[r²SCAN] grain-boundary W in bcc Mo, S3 (111)[1-10] symmetric tilt boundary, solute swapped for a Mo atom 2.9 Å from the plane of the boundary, one per 0.69 nm² of boundary area (remark: this method missed its lab check): solute segregation energy, referenced to a substitutional site in bulk Mo (negative values favour segregation) = 0.00 eV
[DD-PBE0 on HSE06 geometries] argutite (germanium(IV) oxide), pair made of a germanium vacancy and silicon on the germanium site, charge -2, spin 1, about C1 symmetry, nucleus: Si with 6 O at 1.76 to 1.81 Å, part of the defect, 5.4 Å from the atom with the most spin: ∫(ρ↑ − ρ↓) dV over the atom's Voronoi cell = -0.010 electrons
[rev-vdW-DF2] fluorine adatom on Si-terminated Mo3Si(110) bearing 14.8 preadsorbed fluorine atoms per square nanometre, surface cell area 1.35 nm² (remark: the surface itself rearranges; the layer has a lower arrangement that the search missed; may include a further rebuilding of the surface): net Bader charge of the adsorbate = -0.83 e, ΔΦ (after minus before adsorption) = -0.05 eV, highest-frequency harmonic mode of the adsorbate = 516 cm-1
[BEEF-vdW on rev-vdW-DF2 geometries] bare β-Ga2O3(010), ordered monolayer of the amine C6H7N (R-NH2 → RNH2*, R = phenyl) (remark: not checked against measurements; the uncoated surface has a lower, rebuilt form; a small difference, which magnifies errors): reaction energy per additional molecule as coverage goes from 1.46 to 2.91 nm⁻² (negative if favourable) = -1.2 eV, reaction energy per additional molecule as coverage goes from 2.91 to 4.37 nm⁻² (negative if favourable) = -0.9 eV
[LAK on r²SCAN geometries] amorphous mixed oxide of indium, gallium and zinc in the atomic proportions 3:2:1, O atom (bonded to 2 In and 1 Ga; 2.63 Å from the defect) at an O vacancy holding two H (charge +2; as one H on metal and a hydroxyl; the missing O was bonded to 3 In and 1 Ga; nearest metals In at 2.1 Å, In at 2.2 Å, Ga at 2.4 Å, In at 2.4 Å and Ga at 3.7 Å) (remark: such values missed their lab check; a learned potential made the glass): ¹⁷O quadrupolar coupling constant C_Q = 4.69 MHz
[PBEsol] Hf adatom on Rh(111): adatom–Rh bond length (shortest) at the most stable site = 2.41 Å, vertical adatom height in the most favourable adsorption site, referenced to the clean surface's outermost atom = 1.84 Å, q_Bader at the most stable adsorption site = 1.24 e, absolute value of the Hirshfeld-projected spin moment on the adatom, most stable site = 0.00 Bohr magnetons, energy of the hcp hollow relative to the fcc hollow = -0.218 eV
[HSE06] monoclinic zirconium(IV) oxide [P2_1/c], pair made of silicon on the zirconium site and carbon on the oxygen site, charge +1, spin 1/2, on the O site with 4 Zr at a mean 2.21 Å, about C1 symmetry, nucleus: Zr with 7 O at 2.02 to 2.41 Å, 3.39 Å from the atom with the most spin (remark: this charge is never the stable one; the isotropic part lacks core polarization): ⁹¹Zr anisotropic hyperfine coupling constant b (A∥ = a + 2b) = -1.68 MHz
[ωB97M-V//ωB97X-D3(BJ)] the gas-phase abstraction Cu(Me-amd) + NH2 → Cu(CH3NC(CH2)NCH3) + NH3, Me-amd: N,N'-dimethylacetamidinate (remark: this method missed its lab check on transition metals' reaction enthalpies): enthalpy change of the reaction at 298 K = -42.5 kJ/mol, reaction free energy ΔG at 100 °C and 1 bar = -39.9 kJ/mol, reaction free energy ΔG at 200 °C and 1 bar = -39.5 kJ/mol, reaction free energy ΔG at 300 °C and 1 bar = -39.3 kJ/mol, reaction free energy ΔG at 400 °C and 1 bar = -39.1 kJ/mol
[r²SCAN + transition-state theory with a kT/h prefactor] O vacancy in the near-interface region of SiO2 on polar-face 4H-SiC, 5.6 Å into the amorphous SiO2 from interface 2, the C face, (000-1), of 4H-SiC against SiO2, total charge 0, reaction: Si-Si + H2 → Si-H + H-Si (remark: one path at one site in one model; not checked against measurements): log₁₀ of the forward reaction rate (s⁻¹) including zero-point energy at 125 °C = -18.9, log₁₀ of the forward reaction rate (s⁻¹) including zero-point energy at 400 °C = -5.6, zero-point-corrected log10 of the reverse reaction rate in s⁻¹ at 125 °C = -22.4, zero-point-corrected log10 of the reverse reaction rate in s⁻¹ at 400 °C = -7.7
[RPBE//r²SCAN+rVV10] amorphous Si2N2O with 1.7 × 10¹⁴ NH2/cm², 3.4 × 10¹⁴ OH/cm² and 3.4 × 10¹⁴ NH/cm², etch step (*N)(*O)2Si(NH2) + HF(g) + HF(g) → (*O)2SiF(NH2) + *NH + HF(g) (HF breaking the Si-N back bond, with a second HF as the proton's relay), central Si with r(Si–O) = 1.63, 1.64 Å and r(Si–N) = 1.71, 1.72 Å before reaction, scissile bond 1.72 Å, A_cell = 1.18 nm² (remark: not checked against measurements; one patch of a glass that a learned potential made; one site of one small amorphous model; the surface is metastable, as it has a lower form): E_coads (both molecules before reaction, negative when bound) = -1.02 eV, energy of the separated products relative to the separated reactants for the best site found = -0.09 eV
[DD-PBE0] interstitial O in amorphous In-Zn oxide (In:Zn = 1:3), at a site where it rests at charge 0 as a peroxide ion, with O bonded to Zn at 1.98 Å, Zn at 2.00 Å, and O bonded to Zn at 1.99 Å, In at 2.14 Å (remark: a learned potential made the glass; not checked against measurements, and a related check on crystals missed; a single hole may be bound too weakly; one site in one model; includes a lasting rearrangement of the glass): effective electron correlation energy (U) = -1.07 eV
[rev-vdW-DF2] Ru(0001), with a quarter layer of O in hcp hollows (2×2), band of the Mo-O stretch of O bonded to Mo (one mode per cell) at the reacting site after the step MoO2Cl2 → MoO2Cl* + Cl*, 1.0 nm² cell (remark: such values missed their lab check in r2SCAN+rVV10; the product may have lower forms): wave number (harmonic) = 953 cm-1
[r²SCAN with HSE06 band edges] lead(II) zirconate [Pbam], germanium on the lead site, Wyckoff site 4g, coordinated by 4 O atoms, average bond length 2.50 Å, chemical potentials set to those of the pure elements (remark: not checked against measurements): defect formation energy at mid-gap = 0.49 eV, q minimizing the formation energy E_f(q) at EF = Eg/2 above the VBM = 0.00 e
[DD-RSH-CAM] 2H-MoS2 [P63/mmc], Ir on Mo's site (remark: spin-orbit coupling matters here, and is left out; less sure for a partly filled d or f shell): (0/−) defect level below the bottom of the conduction band = 0.59 eV
[r²SCAN] amorphous In-Ga-O with In:Ga = 1:2, O atom (bonded to 2 In and 2 Ga; 3.26 Å from the defect) at an O vacancy holding one H (charge +1; as H on metal; the missing O was bonded to 1 In and 2 Ga; nearest metals Ga at 1.7 Å, In at 2.2 Å, Ga at 2.4 Å, In at 3.2 Å and Ga at 3.6 Å) (remark: such values missed their lab check; a learned potential made the glass): ¹⁷O quadrupolar coupling constant C_Q = 3.15 MHz, EFG asymmetry parameter η = 0.89
[optB86b-vdW] a bilayer of ZrSSe (S-Zr-Se from the bottom) on PtSe2 in AbC BcA stacking, sites lettered from the bottom, anions in capitals, strained to a common lattice (remark: not checked against measurements): change in electrostatic potential from the bottom vacuum to the top vacuum = -115.1 mV, in-plane rigid-layer mode frequency = 12.8 cm-1, interlayer breathing mode frequency in the rigid-layer approximation = 29.6 cm-1
[r²SCAN] amorphous Ga-Zn-O with Ga:Zn = 1:5, Ga atom (bonded to 4 O; 3.43 Å from the defect) (the lower in coupling of 2 such) at interstitial H (charge -1; as a hydroxyl; nearest metals Ga at 2.3 Å, Zn at 2.6 Å, Zn at 2.7 Å, Ga at 2.7 Å and Ga at 3.4 Å) (remark: such values missed their lab check; a learned potential made the glass; metals trap two of the electrons, and in HSE06 such forms are almost never as stable as charge +1; the sign means little, as η is near 1): ⁷¹Ga C_Q = 11.2 MHz, EFG asymmetry parameter η = 1
[PBE0-D3(BJ) on r²SCAN+rVV10 geometries] amorphous GeSe2 network, reaction Se-Se + H2S → Se-SH + H-Se of one molecule with one Se-Se bond, at one typical 2.35 Å bond, attacked Se bonded to 1 Se and 1 Ge, leaving Se bonded to 1 Se and 1 Ge at 94° to the bond (remark: a learned potential made the glass; the highest of 2 saddles; leaves out any barrier to the bond's final parting; a higher saddle may lie on the way): calculated Γ-point band gap of the cell at the transition state = 2.42 eV
[DD-PBE0 on HSE06 geometries] sapphire (aluminum(III) oxide), molybdenum at an interstitial site, charge +1, spin 1/2, about Ci symmetry, nucleus: Al with 6 O at 1.84 to 1.98 Å, 3.69 Å from the atom with the most spin, mean of 2 alike: ∫(ρ↑ − ρ↓) dV over the atom's Voronoi cell = 0.001 electrons
[PBEsol on HSE06 geometries] 4H-carborundum [P6_3mc], pair made of vanadium on the silicon site and phosphorus on the carbon site, 4H polytype, charge +1, spin 1/2, on the quasi-cubic site of C and the quasi-cubic site of Si, about Cs symmetry, nucleus: Si with 4 C at 1.86 to 1.89 Å, 3.22 Å from the atom with the most spin, mean of 2 alike (remark: the isotropic part lacks core polarization): ²⁹Si a_iso = -10.8 MHz, anisotropic HF interaction constant b for ²⁹Si (defined by A∥ = a + 2b) = -0.92 MHz
[RPBE on r²SCAN geometries] hafnium(III) nitride [Fm-3m], potassium diffusion by exchange with a vacancy, substitutional on the Hf site, paired with V_Hf (remark: not checked against measurements): vacancy–solute binding energy, positive for attraction = 0.03 eV
[B2GP-PLYP-D3(BJ)//ωB97X-D3(BJ)] e⁻ + Mg(OH)(hexafluoroacetylacetonate) → Mg(OH) + rearranged hexafluoroacetylacetonate⁺ + 2 e⁻ in the gas phase, hfac: hexafluoroacetylacetonato (remark: not checked against measurements): thermochemical threshold at 0 K = 15.49 eV
[rev-vdW-DF2 on r²SCAN+rVV10 geometries] amorphous SiBCN (hydrogen content 8 at.%, cell composition Si28B24N54C8H10), reaction Si-C + CH3OH → Si-OCH3 + H-C of one molecule with one Si-C bond, for a single 1.82 Å bond selected for its low transition-state energy, attacked Si coordinated by 3 N and 1 C, leaving C by 1 B and 2 Si at 106° and 133° to that bond (remark: barely checked against measurements; the glass is a bond-switching model; other bonds change too; this glass's gap and easiest reactions may be those of defects; probably about 0.2 eV too low, to judge by coupled cluster on molecules; the attacked bond doesn't fully break; counted from a lower form of the glass): energy of the transition state with respect to the separated reactants (free molecule and glass) = -0.05 eV
[transition-state theory on HSE06-D3(BJ)//r²SCAN+rVV10] otherwise adsorbate-free Ge(001)-2×1 at −3.0% in-plane strain, reaction SiH3* → SiH2* + H* (decomposition of an adsorbed fragment; the group's H moves to a surface Ge atom that is three or more bonds from its site, and its Si atom bonds to a surface Ge atom that is two bonds from its site) at the two atoms of one dimer (Ge-SiH3 and Ge-H), 2.41 nm² surface cell (remark: r2SCAN+rVV10 missed its lab check on barriers; a lower path may exist; a state with two lone dangling bonds may have a lower, spin-polarized form): lg(k/s⁻¹) at 300 °C = -1.3, lg(k/s⁻¹) at 400 °C = 0.7, lg(k/s⁻¹) at 500 °C = 2.2
[r²SCAN with semicore states] amorphous In-Ga-Zn oxide (In:Ga:Zn = 1:4:1), O atom (bonded to 2 Ga and 1 Zn at 1.85 to 1.96 Å), defect-free, quenched sample 6 (remark: such values missed their lab check; a learned potential made the glass): ¹⁷O quadrupolar coupling constant C_Q = 4.60 MHz
[DD-PBE0 on HSE06 geometries] w-aluminium nitride, pair made of zinc on the aluminum site and yttrium on the aluminum site, charge +1, spin 1, about C1 symmetry, nucleus: Y with 5 N at 2.14 to 2.86 Å, part of the defect, 2.18 Å from the atom with the most spin (remark: the isotropic part lacks core polarization): ⁸⁹Y isotropic hyperfine coupling constant = -11.3 MHz, ⁸⁹Y uniaxial hyperfine constant (A∥ − a_iso)/2 = -5.57 MHz
[rev-vdW-DF2] a-SiO2 (4.1 OH/nm²), band of the symmetric N-C stretch of CH3 bonded to N (one mode per cell) at the reacting site before the step O-H* + O-SiMe2(NMe2)* → (O)2SiMe2* + HNMe2 (earlier: SiMe2(NMe2)2 binds at O-H and loses NMe2 as HNMe2), cell area 1.5 nm² (remark: one small patch, and a learned potential made the glass): average length of the bonds undergoing the stretching vibration = 1.474 Å
[r²SCAN+rVV10] a-HfO2 (6.7 OH/nm²), band of the antisymmetric Hf-O stretch of O bonded to two Hf (mixed with the antisymmetric Hf-O stretch of OH bonded to two Hf; one mode per cell) at the reacting site after the step O-H* + O-HfCl3* → (O)2HfCl2* + HCl (earlier: HfCl4 binds at O-H and loses Cl as HCl), cell area 1.2 nm² (remark: not checked against measurements; one small patch, and a learned potential made the glass; the product may have lower forms): IIR per cell (E ⊥ surface) = 23 km/mol
[PBEsol on r²SCAN geometries] vanadium(III) nitride [P-6m2], aluminum diffusion by exchange with a vacancy, initial configuration Al on N site plus V(N), ground-state pair has Al shifted to the V site (remark: the same calculation in r2SCAN missed its lab check; a structure wasn't relaxed in its final electronic state; an upper bound): extrinsic diffusion activation energy (fixed vacancy concentration) = 2.29 eV
[r²SCAN] oxygen-doped cubic BN (space group F-43m), 6.25% N-site substitution, 5.3×10²¹ cm⁻³, periodic dopants in charge state q = 0, undoped lattice parameters from r2SCAN (remark: the same calculation in HSE06 missed its lab check): relative shift in the optical (conductivity) effective mass caused by the spin–orbit interaction (undoped host, rigid-band model, matched electron concentration) = 0.0 %
[LAK on r²SCAN geometries] low-density non-crystalline InGaZnO4 (mass density 5.24 g/cm³), metal with a share of the trapped electrons at interstitial H (charge -1; with two electrons trapped on metals) (remark: such values missed their lab check; a learned potential made the glass; most sites include a lasting rearrangement of the glass; most sites are probably less stable than at charge +1): arithmetic mean of the unsigned ⁷¹Ga quadrupole couplings C_Q (eQV_zz/h) at 11 such gallium sites = 23.1 MHz, minimum absolute ⁷¹Ga quadrupolar coupling constant C_Q among 11 sites where that atom is Ga = 12.5 MHz, ⁷¹Ga nuclear quadrupole coupling constant C_Q (largest absolute value, 11 sites with Ga in that position) = 35.7 MHz, 1σ site-to-site scatter of the unsigned ⁷¹Ga quadrupole coupling C_Q (e²qQ/h) for 11 sites where the atom in question is Ga = 8.3 MHz
[r²SCAN+rVV10] phosphosilicate glass with one P to eight Si (modelled as Si32P4O74), reaction Si-O + H2S → Si-SH + H-O of one molecule with one Si-O bond, at one 1.62 Å bond picked for a low transition state, with the attacked Si bonded to 4 O, and the leaving O to 2 Si at an angle of 132° to the bond, with the molecule beside it, before it reacts (remark: the glass is a bond-switching model): Bader charge on the attacked Si atom = 3.27 e, Bader charge q(O) of the leaving atom = -1.63 e, partial charge (Bader) on the molecule's S = 0.06 e, Bader charge of the transferred hydrogen = -0.02 e